Simulation summary

- InGaZnO4 (amorphous, low density, 4.75 g/cm³), Zn atom (neighbours O at 1.85, 1.96 and 2.03 Å; H at 1.71 Å; nearest metal Zn at 2.50 Å; 1.71 Å from the defect) at an O vacancy holding two H (charge 0; as two H on metals; the missing O was bonded to 1 In and 3 Zn; nearest metals Zn at 1.9 Å, In at 2.0 Å, Zn at 2.1 Å, Zn at 2.9 Å and Zn at 3.1 Å): r²SCAN (remark: not checked against measurements; a learned potential made the glass; with the core hole its sign may differ) initial-state Zn 1s binding-energy shift (relative to its element's mean in the defect-free film) -0.07 eV, initial-state Zn 1s binding-energy shift (relative to the same atom without the defect) 0.07 eV